DD-PBE0 on HSE06 geometries predicts that interstitial Pt in α-quartz SiO2 (space group P3221) (charge -1, spin 1/2, about C1 symmetry, nucleus: O with 2 Si at 1.61 Å, 2.81 Å from the atom with the most spin) (remark: this charge is never the stable one) has an a_iso(¹⁷O) of -8.54 MHz, a ¹⁷O dipolar hyperfine coupling T (A∥ = a_iso + 2T) of -1.23 MHz, a nuclear quadrupole coupling constant of ¹⁷O of -5.89 MHz and a net spin within the atom's Voronoi cell of 0.013 electrons.
PBEsol on HSE06 geometries gives a Li interstitial defect in baddeleyite-type hafnium oxide (charge 0, spin 1/2, about C1 symmetry, nucleus: O with 4 Hf at 2.13 to 2.25 Å, 3.82 Å from the atom with the most spin) (remark: this charge is never the stable one) an a_iso(¹⁷O) of -1.19 MHz, a ¹⁷O dipolar hyperfine coupling T (A∥ = a_iso + 2T) of -3.40 MHz, a nuclear quadrupole coupling constant of ¹⁷O of -0.68 MHz and a net spin within the atom's Voronoi cell of 0.044 electrons.
PBEsol on HSE06 geometries predicts that Cr on Al's site in α-Al2O3 (space group R-3c) (charge 0, spin 3/2, about C3 symmetry, nucleus: O with 3 Al at 1.84 to 1.96 Å and 1 Cr at 1.94 Å, 1.94 Å from the atom with the most spin, mean of 3 alike) has an a_iso(¹⁷O) of 2.23 MHz, a ¹⁷O dipolar hyperfine coupling T (A∥ = a_iso + 2T) of 1.75 MHz, a nuclear quadrupole coupling constant of ¹⁷O of 2.32 MHz and a net spin within the atom's Voronoi cell of 0.045 electrons.
r2SCAN on HSE06 geometries predicts that F on O's site next to Li on Zn's site in InGaZnO4 (space group P2/m) (Ga and Zn ordered in rows, charge +2, spin 1, on the O site with 3 In and 1 Zn at a mean 2.12 Å, about C1 symmetry, nucleus: O with 2 Ga at 1.86 to 2.11 Å and 2 Zn at 2.04 to 2.05 Å, 2.65 Å from the atom with the most spin) (remark: in a test radical the isotropic part was over 25% off the all-electron value) has an a_iso(¹⁷O) of -3.04 MHz and a ¹⁷O dipolar hyperfine coupling T (A∥ = a_iso + 2T) of -6.00 MHz.